Calculated properties

RhAsS (space group Pca21) was studied in AM05, where its calculated smallest direct gap equals 1.561 eV.
Within SOGGA, Sr2TiPbO6 (space group C2/m) is found to have a calculated smallest direct gap of 1.673 eV.
beta-HfMo2O8 (space group C2/c) (+2% biaxial strain in the (001) plane, other dimensions held) was studied in DD-r2SCANH+SOC, where its calculated smallest direct gap equals 5.403 eV.
Ca₂Ga₂Se₅ (space group No. 164) (at the lattice parameters of Ca₂Al₂Se₅) was studied in HSE06+D3, where its calculated smallest direct gap equals 0.914 eV.
ZrSiC₂ (space group No. 186) (under biaxial strain of -1.5% in the (0001) plane) was studied in HSE06, where its calculated smallest direct gap equals 1.539 eV, its energy relative to the unstrained cell equals 6.687 meV/atom and its mean in-plane stress, positive in tension equals -5.431 GPa.
Within evGW0@r2SCAN, zincblende aluminum antimonide is found to have a calculated smallest direct gap of 2.606 eV. Experiment gives AlSb (F-43m) a smallest direct gap of 2.22 eV (zincblende, 298 K, electroreflectance).
CsSrCO3F (space group P-6m2) (+1.5% biaxial strain in the (11-20) plane) was studied in DD-RSH-CAM, where its calculated smallest direct gap equals 9.022 eV.
Within B3PW91, NaCa2PO (space group P4/mmm) is found to have a calculated smallest direct gap of 2.271 eV.
Within mBEEF, BeAg2GeS4 (space group I-4) is found to have a calculated smallest direct gap of 2.107 eV.
Within r²SCAN, ordered CdS₀.₅Te₀.₅ (space group No. 31) is found to have a calculated smallest direct gap of 0.838 eV.
ordered Cd₀.₅Hg₀.₅S (space group No. 160) was studied in AM05, where its calculated smallest direct gap equals 0.181 eV.
MgBeZn2Te4 (space group R3m) (-2.4% biaxial strain in the (10-10) plane) was studied in HISS, where its calculated smallest direct gap equals 3.019 eV, its energy relative to the unstrained cell equals 10.01 meV/atom and its mean in-plane stress, positive in tension equals -2.421 GPa.